First-principles data

crystal  symmetry  case  theory  remark  result  measured
tetragonal scheelite bismuth orthovanadate  -  (001) surface  r2SCAN+rVV10  -  E_vac − E_VBM 7.46 eV  -
tetragonal potassium bismuth titanium oxide (KBiTi2O6)  No. 107  temperature: 300, bands: hse06, carriers: holes, doping: 19  derived from HSE06 and from r2SCAN's bands fitted to HSE06's (with spin-orbit coupling)  -  calculated E_g (with SOC) 3.72 eV  K0.5Bi0.5TiO3 (alloy, P4mm): optical gap 3.01 eV (ceramic, direct-gap Tauc plot, UV-visible Tauc plot)
trigonal NaGa3N3H  No. 156  (01-12) surface  DFT (r2SCAN)  -  surface energy σ 1.58 J/m2  -
orthorhombic copper germanide  -  -  DFT-PBEsol  -  shear modulus 52 GPa; E 140 GPa  -
tetragonal Ir-Zn-Ga compound IrZnGa2  No. 136  (111) surface  DFT (r2SCAN)  -  surface energy σ 1.28 J/m2  -
monoclinic Ba12Hf6Zr5TiO36  No. 12  -  DFT (r2SCAN)  -  clamped-ion dielectric permittivity ε(∞) 4.51; lowest optic-mode frequency ω_opt,min 75 cm^-1; wavenumber of the highest vibrational mode at the Brillouin zone center with TO–LO splitting 803 cm^-1  -
wurtzite BAs  P63mc  temperature: 300  DFT (r2SCAN)  -  lattice thermal conductivity along [001] at 300 K obtained by solving the BTE with r2SCAN force constants 885.63 W/mK  BAs (cubic, F-43m): thermal conductivity 1300 W/(m K)
trigonal sodium gallium tin phosphide (NaGa3SnP4)  No. 156  (11-20) surface  DFT (r2SCAN)  -  WF 4.61 eV  -
hexagonal BaB3C12N3H  No. 174  -  DFT (r2SCAN)  -  formation energy from the elements -0.49 eV/atom  -
BaOs4B4  P42/n  -  BEEF-vdW  -  total magnetic moment per atom 0.00 Bohr magnetons per atom  -
orthorhombic beryllia  No. 46  temperature: 300, grain: 20  Boltzmann equation in PET-MAD, on a structure that the potential relaxed and DFT didn't  -  Tr(κ_L)/3 at 300 K (BTE, ML interatomic potential) 41.22 W/mK; κ_ph at 300 K along the most thermally conductive direction, from the BTE using a machine learning potential (MLP) 57.04 W/mK; lattice thermal conductivity along the least conductive direction at 300 K (BTE, machine-learned potential) 28.22 W/mK; highest-to-lowest directional ratio of lattice thermal conductivity κ_l at 300 K obtained by solving the BTE with a machine learning potential (MLP) 2.02; average isotopically pure lattice thermal conductivity at 300 K (BTE, machine-learning potential) 41.28 W/mK; mean ratio of phonon linewidth to phonon frequency at 300 K from the Boltzmann equation with MLIP force constants 0.82 %  BeO (P63mc): thermal conductivity 250 W/(m K) (substrate)
hexagonal titanium copper carbide (Ti2CuC)  No. 194  -  DFT (r2SCAN)  -  bulk modulus 143 GPa  -
monoclinic SbS2  No. 14  -  r2SCAN+rVV10  -  lowest optic-mode frequency ω_opt,min 40 cm^-1; wavenumber of the highest vibrational mode at the Brillouin zone center with TO–LO splitting 453 cm^-1  -
NaLiInBi  P4/nmm  (201) surface  DFT (r2SCAN)  perhaps lowered by a distortion  surface energy σ 0.38 J/m2  -
monoclinic Sr2AgInP2H2  No. 11  -  DFT (r2SCAN)  -  formation energy from the elements -0.65 eV/atom  -
ZrSiO4  I41/amd  -  DFT-PBEsol  -  crystal density 4.65 g/cm3; decomposition energy (negative if stable) -36 meV per atom  density 4.7 g/cm³ (zircon, mineral)
orthorhombic nickel gallate  No. 74  -  r2SCAN+U+rVV10  -  shear modulus 93 GPa; E 245 GPa  -
Ti2SnO6  P-31m  -  DFT (r2SCAN)  -  κ_ph,a (300 K, r2SCAN BTE) 7.98 W/mK; lattice thermal cond. κ_latt ∥ b (T = 300 K, r2SCAN, Boltzmann eq.) 7.98 W/mK; lattice thermal conductivity along [001] at 300 K obtained by solving the BTE with r2SCAN force constants 7.73 W/mK; cutoff MFP giving half of the total lattice thermal conductivity at 300 K by the BTE with the r2SCAN meta-GGA 85.8 nm; average LTC at 300 K excluding isotope scattering, from r2SCAN Boltzmann transport calculations 7.95 W/mK; fractional four-phonon contribution to the inverse lifetime of heat-carrying phonons at 300 K from Boltzmann transport theory at the r2SCAN level 13.7 %  -
tetragonal thulium oxyiodide  No. 129  -  hybrid DFT (HSE06)  4f levels left out  calculated direct band gap 4.65 eV  -
Ca6Mg(CO3)7  R-3  -  DFT (r2SCAN)  -  bulk modulus 83 GPa  -
hexagonal Dy9S8F11  No. 194  -  r2SCAN+rVV10  4f moments left out  total magnetic moment per atom 0.00 Bohr magnetons per atom  -
orthorhombic PdGeSe  No. 29  -  hybrid DFT (HSE06)  -  calculated bandgap energy 0.08 eV  -
rhombohedral Hf3CN  No. 148  -  DFT (r2SCAN)  -  formation energy from the elements -1.16 eV/atom  -
monoclinic mercurous nitrite  No. 14  -  HSE06 with spin-orbit coupling  -  valley splitting Δ_v of the valence band edge at the HSE06 level 0.000 meV; Rashba contribution to the spin texture at the conduction band edge (HSE06) 0.00 %; proportion of Rashba-type spin texture at the VB edge calculated with HSE06 0.00 %  -